Simulation summary

r2SCAN+D4 predicts that C40 vanadium disilicide (P6422, #181) has an a-axis length of 4.514 Å and a c-axis length of 6.308 Å. Measurements on it find a = 4.571, c = 6.372 Å.

GGA-PBEsol predicts that rubidium cobalt fluoride (RbCoF3) (Pm-3m, #221) (remark: the highest polar mode's) has a TO phonon frequency at Γ of 371 1/cm.

rVV10 predicts that ilmenite iron(II) titanate has a formation energy per atom of -2.39 eV atom⁻¹. In experiments on it, the formation enthalpy is -1231.2 kJ/mol (ilmenite, 298.15 K).

r2SCAN-L gives NbPt3 (P21/m) a formation energy per atom of -0.67 eV atom⁻¹.